Calculated properties

1. Co2Si3 (space group P-3m1): the learned potential PET-OMATPES, at its own relaxed structure and not DFT's MLIP-relaxed volume 11.71 A^3/atom, MLIP formation energy (MLIP-relaxed structures) -0.377 eV per atom, formation energy with respect to competing phases, with relaxations and energies from the same ML interatomic potential 66 meV/atom
2. Cr2TiNb10VO8 (space group P4/mmm): r²SCAN heat of formation -1.6 eV per atom
3. MoMgSb2 (space group Pmma): r2SCAN+rVV10 max. atomic moment 1.39 μB, saturation magnetic polarisation J_s 0.00 T, spin polarization ratio at the Fermi energy (absolute value) 0.00 %, E(lowest non-FM order) − E(FM) -75.9 meV per magnetic atom
4. BiS2 (space group C2/m): a learned potential, on a structure that the potential relaxed and DFT didn't equilibrium volume V_0 from ML force field relaxation only (no DFT relaxation) 26.11 A^3/atom, energy of formation ΔE_f from a machine-learned interatomic potential at the geometry optimized with that potential rather than DFT -0.205 eV per atom, ML-potential decomposition energy (negative if stable, structure relaxed by the potential and not by DFT) 53 meV/atom
5. MoLu2O5 (space group Pnma): r²SCAN computed E_g (direct) 0.77 eV
6. AlMn3NbZr (space group P-3m1): r²SCAN net magnetization 0.0 μB/atom
7. Al2ZnB2ON4 (space group P2_1): r²SCAN mass per unit volume 3.72 g/cm3, energy above the convex hull of competing phases 131 meV/atom, cohesive energy of the solid 5.73 eV per atom
8. AgMn5As2 (space group P2/c): r2SCAN+rVV10 net magnetization 0.0 μB/atom
9. CuMgMnPtSe4 (space group P3m1): r2SCAN+rVV10 net magnetization 0.0 μB/atom
10. Al2Hf3N5 (space group R3m): r²SCAN net magnetization 0.0 μB/atom
11. CaBi2O4 (space group C2/m): r2SCAN+rVV10 heat of formation -1.9 eV per atom
12. NiAs-type VTe: r2SCAN+rVV10 rigidity modulus 46 GPa, modulus of elasticity in tension 113 GPa
13. V3Se5 (space group C2/m): r2SCAN+rVV10 average volume per atom 20 A^3/atom
14. Al5Mn8V11 (space group C2/m): r²SCAN heat of formation -0.3 eV per atom
15. V6Ti5Sc2Mg2N15 (space group C2/m): r²SCAN max. atomic moment 1.37 μB, saturation magnetic polarisation J_s 0.00 T, spin polarization ratio at the Fermi energy (absolute value) 0.00 %, E(lowest non-FM order) − E(FM) -179 meV per magnetic atom
16. Fe3Li5O8 (space group C2): r2SCAN+U rigidity modulus 78 GPa, modulus of elasticity in tension 190 GPa
17. SrIn2Bi (space group P4/mmm): r²SCAN rigidity modulus 16 GPa, modulus of elasticity in tension 42 GPa
18. ScIn2N3 (space group Cm): r²SCAN heat of formation -0.7 eV per atom
19. Ga4PdCr6 (space group P4/mmm): PBEsol computed electronic band gap 0.0 eV
20. PdCo7 (space group Fm-3m): r²SCAN max. atomic moment 2.04 μB, saturation magnetic polarisation J_s 1.74 T, spin polarization ratio at the Fermi energy (absolute value) 66 %, E(lowest non-FM order) − E(FM) 121 meV per magnetic atom
21. RuRhBiO6 (space group P312): r²SCAN net magnetization 0.2 μB/atom
22. SrFeO(BO3) (space group Pnma): r2SCAN+U+rVV10 heat of formation -2.6 eV per atom
23. Mg2Y2BaC3 (space group P2_1/m): r²SCAN average volume per atom 22 A^3/atom
24. La2BaGe5 (space group Fdd2): HSE06 net magnetization 0.0 μB/atom